DFT results

According to r2SCAN+rVV10, the reaction OH* + EtOH → OEt* + H2O (surface group's replacement) on hydroxylated bixbyite In₂O₃(111) with 3.4 bridging OH/nm² (1.78 nm² surface cell) (remark: not checked against measurements; the barrier may be largely the molecule's release from another site) has an activation barrier (from the adsorbed state) of 0.48 eV, a transition-state energy (relative to the separated reactants) of -0.82 eV, a reverse barrier (from an intermediate) of 0.25 eV and an overall barrier (largest rise from any state to a later one, desorption included) of 1.14 eV.